Computed values

- CuNbO<sub>3</sub> [R-3]: evGW0@r2SCAN photon energy at which the absorption coefficient reaches 10 μm⁻¹ 1.988 eV, power reflection coefficient at 589 nm 38.80 %, index of refraction at 589 nm 4.060, optical extinction coefficient at a wavelength of 589 nm 0.967, index of refraction at 193 nm 2.383, optical extinction coefficient at a wavelength of 193 nm 1.238
- SiGe [P-4m2]: B3LYP photon energy at which the absorption coefficient reaches 10 μm⁻¹ 3.242 eV, power reflection coefficient at 589 nm 32.01 %, index of refraction at 589 nm 3.606, optical extinction coefficient at a wavelength of 589 nm 0.028, index of refraction at 193 nm 1.788, optical extinction coefficient at a wavelength of 193 nm 3.360
- LaSeO [Cmce]: r2SCAN photon energy at which the absorption coefficient reaches 10 μm⁻¹ 2.430 eV, power reflection coefficient at 589 nm 24.79 %, index of refraction at 589 nm 2.967, optical extinction coefficient at a wavelength of 589 nm 0.210, index of refraction at 193 nm 2.442, optical extinction coefficient at a wavelength of 193 nm 1.250
- silicon(IV) oxide [P-3m1]: r2SCAN+D3(BJ) photon energy at which the absorption coefficient reaches 10 μm⁻¹ 8.696 eV, power reflection coefficient at 589 nm 6.666 %, index of refraction at 589 nm 1.696, optical extinction coefficient at a wavelength of 589 nm 0.000, index of refraction at 193 nm 1.827, optical extinction coefficient at a wavelength of 193 nm 0.000; vs measured: SiO2 (quartz): refractive index 1.544 (at 589 nm, uniaxial crystal)